Calculated properties

LaMgGa (P6̄2m, no. 189), r2SCAN-relaxed structure by HSE06 + Boltzmann transport with a constant relaxation time (remark: the same calculation in r2SCAN missed its lab check on Hall coefficients for a constant mean free path; its Fermi surface is small, so slight doping could change this greatly; so anisotropic that a polycrystal's value can lie far from the mean) -> ordinary R_H (B ∥ a, B → 0, 295 K) -210 ×10⁻¹⁰ m³/C, normal Hall coefficient at 295 K in a weak magnetic field parallel to c (negative for n-type conduction) 286 ×10⁻¹⁰ m³/C, direction-averaged ordinary low-field Hall coefficient R_H at 295 K (negative for electrons) -44.4 ×10⁻¹⁰ m³/C
the reaction CHC* → CH* + C* on N/Ti-terminated TiN(100) by r2SCAN+rVV10//rev-vdW-DF2 (remark: the same calculation in rev-vdW-DF2 missed its lab check) -> activation energy (E_a) relative to the adsorbed reactant state 2.09 eV
amorphous WO₃ with an OH density of 4.1 nm⁻², as a model of native W oxide, reaction [C2H3O2]* + MoO2Cl2 → Cl* + [C2H3O2]MoO2Cl at a full inhibitor layer of acetic acid (bound by AcOH + OH* → C2H3O2* + H2O; 3.4 per nm²), supercell area 1.46 nm², p_gas = 10 Pa by transition-state theory on r2SCAN+rVV10 (remark: not checked against measurements; one patch of a glass that a learned potential made; with estimated vibrations) -> log10 of the attempt frequency for reaction from the adsorbed state in s⁻¹ at 400 °C 13.2, log10 of the rate constant from the adsorbed state in s⁻¹ at 400 °C -2.3
amorphous Zr2Al2O7, reaction Al-O + HF → Al-F + H-O of one molecule with one Al-O bond, at one 1.85 Å bond picked as typical, with the attacked Al bonded to 6 O, and the leaving O to 2 Al and 1 Zr at angles of 111° and 114° to the bond by PBE0-D3(BJ) on r2SCAN+rVV10 geometries (remark: the same calculation in r2SCAN+rVV10 missed its lab check on reaction energies; a learned potential made the glass; other bonds change too; the search is unsure in glasses with a metal; the molecule falls apart with no barrier; the attacked bond doesn't fully break) -> reaction energy relative to the gas-phase molecule and the pristine glass (negative = exothermic) -0.35 eV
gas-phase reaction RhCl₂(NH₂)⁻ → RhCl(NH₂) + Cl⁻ by ωB97M-V//ωB97X-D3(BJ) (remark: not checked against measurements; unsure, as CCSD(T) disagrees; a ground state's spin is unsure) -> reaction energy for dissociation at 0 K 2.34 eV
gaseous BMe2(OAc), name: (acetato)dimethylborane by ωB97M-V//ωB97X-D3(BJ) -> energy of the relaxed cation relative to the cation at the neutral geometry -1.13 eV
amorphous In-Ga-Zn-O (In:Ga:Zn = 1:1:4), O atom (bonded to 1 Ga and 2 Zn; 3.73 Å from the defect) at an O vacancy (charge 0; the missing O was bonded to 1 In, 1 Ga and 1 Zn; nearest metals Ga at 1.4 Å, Zn at 1.5 Å, In at 2.8 Å, Ga at 3.3 Å and Zn at 3.5 Å) by DFT (r2SCAN) (remark: such values missed their lab check; a learned potential made the glass) -> electric quadrupole coupling constant C_Q of the O-17 nucleus 4.38 MHz, EFG asymmetry parameter η 0.50
surface reaction N₂H₄* + O* ⟶ NH₂NH* + OH* on the Mo(111) slab by rev-vdW-DF2 -> N-H separation at the saddle point for the dissociating bond 1.32 Å, H···O distance in the TS geometry (bond making) 1.20 Å, magnitude of the TS imaginary frequency with the slab atoms held fixed 980 1/cm, total net Bader charge of the adsorbed species in the TS geometry -1.11 e, zero-point energy correction to the forward activation energy -0.13 eV
alpha-AlF3 (R-3c), Fe on Al's site by DD-RSH-CAM (remark: this method missed its lab check on levels) -> zero-phonon line for hole capture in charge state -1 10.39 eV, Franck–Condon relaxation energy on hole trapping by the -1 charge state 1.62 eV, average phonon energy ⟨ħω⟩ for hole trapping at a defect of charge -1 85 meV, lower bound on the Huang–Rhys factor S for hole capture in charge state -1 19.1, crossing-point barrier for nonradiative multiphonon hole capture by the center in charge state -1 11.85 eV, emission peak energy for radiative hole capture in charge state -1 8.77 eV
the reaction Co(CH2CHCH)* → Co* + CH2CHCH* on Al/Co-terminated CoAl(110) by r2SCAN+rVV10//rev-vdW-DF2 (remark: this method puts whole depositions too far uphill; the energy of spin polarization is rev-vdW-DF2's; the program warned about an electronic state; the slab's lower magnetic state isn't used) -> reaction energy with each species adsorbed separately -0.05 eV
H-atom loss on electron ionization of gaseous H₂Se (products: SeH⁺ + H + 2 e⁻) by PBE0-D3(BJ)//ωB97X-D3(BJ) (remark: not checked against measurements) -> 0 K thermochemical limit for the reaction 13.01 eV
(111) surface of copper carrying 4.6 Cl per nm² on the terrace, etch step *CuCl + *Cl → CuCl2(g) (the Cu is an adatom, and takes Cl from the terrace), 0.88 nm² surface cell by transition-state theory on r2SCAN+rVV10 (remark: not checked against measurements; the products lie above the transition state) -> log10 of the barrier-crossing rate constant in s⁻¹ at 25 °C 11.0, log10 of the barrier-crossing rate constant in s⁻¹ at 250 °C 11.7, log10 of the barrier-crossing rate constant in s⁻¹ at 600 °C 12.1
amorphous Ga-Zn mixed oxide with a molar Ga-to-Zn ratio of 2:1, Zn atom (bonded to 3 O at 1.84 to 1.90 Å), quenched sample no. 2, free of defects by LAK on r2SCAN geometries (remark: such values missed their lab check; a learned potential made the glass) -> C_Q(⁶⁷Zn) 62.2 MHz
amorphous Al₂O₃ with 7.2 OH per 100 Å² of surface, reaction O-H* + MoO2Cl2 → O-MoO2Cl* + HCl at a full inhibitor layer of methanethiol (bound by MeSH + OH* → CH3S* + H2O; 4.5 per nm²), supercell area 1.11 nm², p_gas = 10 Pa by transition-state theory on HSE06-D3(BJ)//r2SCAN+rVV10 (remark: not checked against measurements; one patch of a glass that a learned potential made; the slab has a lower form; with estimated vibrations) -> log10 of the rate constant from the adsorbed state in s⁻¹ at 400 °C 1.0
amorphous SiO₂ with 4.1 OH per 100 Å² of surface, reaction O-H* + HfCp2Me2 → O-Hf(C5H5)2Me* + CH4 (HfCp2Me2 = bis(cyclopentadienyl)dimethylhafnium) at a full inhibitor layer of trimethoxy(propyl)silane (bound by Si(nPr)(OMe)3 + H* → SiC5H13O2* + CH4O; 2.8 per nm²), supercell area 1.45 nm², p_gas = 10 Pa by transition-state theory on ωB97M-V//r2SCAN+rVV10 (remark: not checked against measurements; from a constrained structure, not a true saddle; one patch of a glass that a learned potential made; the slab has a lower form; with estimated vibrations) -> log10 of the rate constant from the adsorbed state in s⁻¹ at 250 °C -28.2
amorphous Ga-Zn mixed oxide with a molar Ga-to-Zn ratio of 1:1, Ga atom (bonded to 4 O at 1.82 to 1.89 Å) (the 2nd highest in coupling of 3 such), quenched sample no. 1, free of defects by r2SCAN with semicore states (remark: such values missed their lab check; a learned potential made the glass) -> C_Q (e²qQ/h) of ⁷¹Ga -16.7 MHz